Computed values

When In3BP4 [P-43m] (at 1.5 GPa) is calculated with DFT-PBEsol (remark: doubtful), the reciprocal of the direction-averaged inverse hole effective mass is 0.461 mₑ. We ran SevenNet-0 (machine-learned potential) on Al$_3$Ni [Pm$\bar{3}$m, cubic] and found that its bulk elastic modulus is 104 GPa.